Calculated properties

We ran r²SCAN on monoclinic caesium hydrogen sulphate and found that its B/G ratio is 2.29, its compressional wave velocity is 2.92 km s⁻¹, its transverse wave speed cT is 1.53 km s⁻¹, its average sound velocity is 1.71 km s⁻¹, its characteristic Debye temperature Θ is 201 K and its κ_min is 0.52 W m⁻¹ K⁻¹.
We ran r²SCAN on Cs2TeOF4 [Cmcm] and found that its B/G ratio is 2.17, its compressional wave velocity is 2.73 km s⁻¹, its transverse wave speed cT is 1.46 km s⁻¹, its average sound velocity is 1.63 km s⁻¹, its characteristic Debye temperature Θ is 174 K and its κ_min is 0.40 W m⁻¹ K⁻¹.
We ran r²SCAN on NbVMn [Amm2] (remark: metallic, and in good metals electrons carry most of the heat) and found that its B/G ratio is 1.91, its compressional wave velocity is 5.83 km s⁻¹, its transverse wave speed cT is 3.24 km s⁻¹, its average sound velocity is 3.60 km s⁻¹, its characteristic Debye temperature Θ is 439 K and its κ_min is 1.1 W m⁻¹ K⁻¹.
When Ba2Ag5Zn5 [Amm2] is calculated with r²SCAN (remark: metallic, and in good metals electrons carry most of the heat), the B/G ratio is 2.80, the compressional wave velocity is 3.35 km s⁻¹, the transverse wave speed cT is 1.65 km s⁻¹, the average sound velocity is 1.85 km s⁻¹, the characteristic Debye temperature Θ is 198 K and the κ_min is 0.48 W m⁻¹ K⁻¹.
When Pr2Zn5Pb [Cmcm] is calculated with r²SCAN (remark: metallic, and in good metals electrons carry most of the heat), the B/G ratio is 1.57, the compressional wave velocity is 4.10 km s⁻¹, the transverse wave speed cT is 2.41 km s⁻¹, the average sound velocity is 2.67 km s⁻¹, the characteristic Debye temperature Θ is 287 K and the κ_min is 0.65 W m⁻¹ K⁻¹.
When BaSr8In2 [C2/m] is calculated with r²SCAN (remark: metallic, and in good metals electrons carry most of the heat), the B/G ratio is 1.79, the compressional wave velocity is 2.75 km s⁻¹, the transverse wave speed cT is 1.55 km s⁻¹, the average sound velocity is 1.73 km s⁻¹, the characteristic Debye temperature Θ is 141 K and the κ_min is 0.24 W m⁻¹ K⁻¹.
When monazite-type terbium(III) phosphate is calculated with r²SCAN, the B/G ratio is 2.03, the compressional wave velocity is 6.12 km s⁻¹, the transverse wave speed cT is 3.34 km s⁻¹, the average sound velocity is 3.72 km s⁻¹, the characteristic Debye temperature Θ is 492 K and the κ_min is 1.4 W m⁻¹ K⁻¹.
When ordered Sc3PTe0.5Se1.5 [C2/m] is calculated with r²SCAN (remark: metallic, and in good metals electrons carry most of the heat), the B/G ratio is 1.55, the compressional wave velocity is 5.79 km s⁻¹, the transverse wave speed cT is 3.41 km s⁻¹, the average sound velocity is 3.78 km s⁻¹, the characteristic Debye temperature Θ is 409 K and the κ_min is 0.93 W m⁻¹ K⁻¹.
When ordered Ba0.5Ca0.5Al2O4 [P-31m] is calculated with r²SCAN, the B/G ratio is 1.86, the compressional wave velocity is 7.12 km s⁻¹, the transverse wave speed cT is 3.99 km s⁻¹, the average sound velocity is 4.44 km s⁻¹, the characteristic Debye temperature Θ is 565 K and the κ_min is 1.5 W m⁻¹ K⁻¹.
When Rh4Ir2Pd [R-3m] is calculated with r²SCAN (remark: metallic, and in good metals electrons carry most of the heat), the B/G ratio is 1.89, the compressional wave velocity is 5.68 km s⁻¹, the transverse wave speed cT is 3.16 km s⁻¹, the average sound velocity is 3.52 km s⁻¹, the characteristic Debye temperature Θ is 435 K and the κ_min is 1.1 W m⁻¹ K⁻¹.
We ran r²SCAN on Ba3Pt2Zn4 [C2/m] (remark: metallic, and in good metals electrons carry most of the heat) and found that its B/G ratio is 3.49, its compressional wave velocity is 2.81 km s⁻¹, its transverse wave speed cT is 1.28 km s⁻¹, its average sound velocity is 1.44 km s⁻¹, its characteristic Debye temperature Θ is 144 K and its κ_min is 0.33 W m⁻¹ K⁻¹.
We ran r²SCAN on SrMgPd5P2 [P4/mmm] (remark: metallic, and in good metals electrons carry most of the heat) and found that its B/G ratio is 2.36, its compressional wave velocity is 4.99 km s⁻¹, its transverse wave speed cT is 2.60 km s⁻¹, its average sound velocity is 2.90 km s⁻¹, its characteristic Debye temperature Θ is 341 K and its κ_min is 0.88 W m⁻¹ K⁻¹.
We ran r²SCAN on SrAg2HfF8 [Pmmm] and found that its B/G ratio is 3.15, its compressional wave velocity is 4.17 km s⁻¹, its transverse wave speed cT is 1.97 km s⁻¹, its average sound velocity is 2.21 km s⁻¹, its characteristic Debye temperature Θ is 270 K and its κ_min is 0.76 W m⁻¹ K⁻¹.
We ran r²SCAN on Ca4PNSe [Cmcm] and found that its B/G ratio is 1.39, its compressional wave velocity is 6.31 km s⁻¹, its transverse wave speed cT is 3.82 km s⁻¹, its average sound velocity is 4.22 km s⁻¹, its characteristic Debye temperature Θ is 444 K and its κ_min is 0.97 W m⁻¹ K⁻¹.
We ran r2SCAN+rVV10 on Cr2RhTe6 [P-31m] (remark: metallic, and in good metals electrons carry most of the heat) and found that its B/G ratio is 2.88, its compressional wave velocity is 2.97 km s⁻¹, its transverse wave speed cT is 1.45 km s⁻¹, its average sound velocity is 1.62 km s⁻¹, its characteristic Debye temperature Θ is 164 K and its κ_min is 0.38 W m⁻¹ K⁻¹.
When CH4NaO7P2Sm [P21/c] is calculated with r2SCAN+rVV10, the B/G ratio is 1.65, the compressional wave velocity is 5.60 km s⁻¹, the transverse wave speed cT is 3.25 km s⁻¹, the average sound velocity is 3.60 km s⁻¹, the characteristic Debye temperature Θ is 493 K and the κ_min is 1.4 W m⁻¹ K⁻¹.